Cu2PtI4 in P-1 was studied in HSE06+D3, where its net magnetic moment equals 0.0 μB/atom.
LaFe2Co2 in I4/mmm was studied in PBE, where its net magnetic moment equals 1.5 μB/atom.
Within r2SCAN, Ni2In-type strontium hydride is found to have a net magnetic moment of 0.0 μB/atom.
Within r2SCAN, KLiZnO2 in C2/m is found to have a net magnetic moment of 0.0 μB/atom.
LuO(NO3) in Pcca was studied in r2SCAN+D4, where its net magnetic moment equals 0.0 μB/atom.
Within r2SCAN, Sr3LaP3 in Cc is found to have a net magnetic moment of 0.0 μB/atom.
ScNbO3 in Imm2 was studied in r2SCAN, where its net magnetic moment equals 0.0 μB/atom.
Within r2SCAN+rVV10, RbMn4SbP2 in P4mm is found to have a net magnetic moment of 0.0 μB/atom.